First-principles data

| Compound | Space group | Case | Functional | Remark | Result |
|---|---|---|---|---|---|
| c-BAs | - | O_As, net charge +1, off-centre O in the optimised geometry | PBEsol | from a small supercell, whose images affect the defect strongly | O self-force constant along the softest principal axis 5.2 eV/Å²; middle eigenvalue of the on-site force-constant matrix of O 9.7 eV/Å²; on-site IFC of O (stiffest axis) 27.6 eV/Å² |
| GaP | - | O_i, zero net charge | r²SCAN | rough, as an atom is too loosely held to be harmonic | O self-force constant along the softest principal axis 0.9 eV/Å²; middle eigenvalue of the on-site force-constant matrix of O 5.0 eV/Å²; on-site IFC of O (stiffest axis) 49.6 eV/Å² |
| monoclinic HfO2 | P21/c, no. 14 | O_3c site | HSE06 | - | O self-force constant along the softest principal axis 5.2 eV/Å²; middle eigenvalue of the on-site force-constant matrix of O 15.7 eV/Å²; on-site IFC of O (stiffest axis) 27.0 eV/Å² |
| 3C-SiC | F-43m, no. 216 | O_C, charge state +1, 1 unpaired electron | PBEsol | - | on-site IFC of O (isotropic) 6.6 eV/Å² |
| rutile SnO2 | - | - | r²SCAN | - | O self-force constant along the softest principal axis 4.5 eV/Å²; middle eigenvalue of the on-site force-constant matrix of O 16.4 eV/Å²; on-site IFC of O (stiffest axis) 24.6 eV/Å² |
| zinc-blende AlP | F-43m | O on P's site, charge +1, O relaxed off the site | PBEsol | - | O self-force constant along the softest principal axis 5.1 eV/Å²; middle eigenvalue of the on-site force-constant matrix of O 10.9 eV/Å²; on-site IFC of O (stiffest axis) 10.9 eV/Å² |
| AlN | - | O_N, net charge -1, off-centre O in the optimised geometry | PBEsol | - | O self-force constant along the softest principal axis 5.5 eV/Å²; middle eigenvalue of the on-site force-constant matrix of O 17.4 eV/Å²; on-site IFC of O (stiffest axis) 27.3 eV/Å² |
| C | Fd-3m | O on C's site, charge -1, 1 unpaired electron | r²SCAN | rough, as its spin state depends on the k-points | O self-force constant along the softest principal axis 11.3 eV/Å²; middle eigenvalue of the on-site force-constant matrix of O 27.8 eV/Å²; on-site IFC of O (stiffest axis) 44.9 eV/Å² |
| zinc-blende Ge0.5Si0.5 | F-43m, no. 216 | O_i, ordered model, charge q = 0 | HSE06 | from a small supercell, whose images affect the defect strongly; rough, as an atom is too loosely held to be harmonic | O self-force constant along the softest principal axis 0.7 eV/Å²; middle eigenvalue of the on-site force-constant matrix of O 3.6 eV/Å²; on-site IFC of O (stiffest axis) 54.7 eV/Å² |
| Ge | - | O_Ge, off-site O (O_i-vacancy-like), q = -1, total spin moment 1 μ_B | PBEsol | from a small supercell, whose images affect the defect strongly; the host's gap nearly or wholly closes in this functional; rough, as an atom is too loosely held to be harmonic; the force constants are rough; sensitive to a small gap between the defect's levels | O self-force constant along the softest principal axis 0.6 eV/Å²; middle eigenvalue of the on-site force-constant matrix of O 3.3 eV/Å²; on-site IFC of O (stiffest axis) 20.3 eV/Å² |
| GaAs | - | O_As, q = +1 | HSE06 | - | O self-force constant along the softest principal axis 4.1 eV/Å²; middle eigenvalue of the on-site force-constant matrix of O 10.3 eV/Å²; on-site IFC of O (stiffest axis) 10.3 eV/Å² |
| zinc-blende BP | - | O_P, q = +1 | PBEsol | - | O self-force constant along the softest principal axis 8.3 eV/Å²; middle eigenvalue of the on-site force-constant matrix of O 13.8 eV/Å²; on-site IFC of O (stiffest axis) 13.8 eV/Å² |
| zinc-blende InP | F-43m | O on P's site, neutral, 1 unpaired electron | PBEsol | - | O self-force constant along the softest principal axis 4.9 eV/Å²; middle eigenvalue of the on-site force-constant matrix of O 4.9 eV/Å²; on-site IFC of O (stiffest axis) 5.2 eV/Å² |
| c-In2O3 | - | - | PBEsol | - | O self-force constant along the softest principal axis 8.4 eV/Å²; middle eigenvalue of the on-site force-constant matrix of O 9.3 eV/Å²; on-site IFC of O (stiffest axis) 15.6 eV/Å² |
| BN | F-43m | interstitial O, charge +1, 1 unpaired electron | HSE06 | from a small supercell, whose images affect the defect strongly | O self-force constant along the softest principal axis 11.5 eV/Å²; middle eigenvalue of the on-site force-constant matrix of O 35.4 eV/Å²; on-site IFC of O (stiffest axis) 83.3 eV/Å² |
| GaInZnO4 | R3m, no. 160 | ordered model, O site coordinated by 3 Ga and 1 Zn | r²SCAN | - | O self-force constant along the softest principal axis 6.8 eV/Å²; middle eigenvalue of the on-site force-constant matrix of O 19.0 eV/Å²; on-site IFC of O (stiffest axis) 19.0 eV/Å² |